Task: estimate the DFT-HSE06 result for S on N's site with added H near the interface of Si3N4 on the polar faces of GaN (3.9 Å into the GaN from interface 1, the Ga face, (0001), of GaN against Si3N4) (remark: one site in one model; this method missed its lab check).
Answer: Et − Ev (+2/0), GaN 2.64 eV

Q: What does DFT-r2SCAN give for F on N's site with added H near the interface of Al2O3 on GaN(0001) (0.4 Å into the GaN from interface 1, the Ga face, (0001), of GaN against Al2O3) (remark: one site in one model; the same calculation in HSE06 missed its lab check)?
A: The Et − Ev (+3/+1), GaN is 1.02 eV.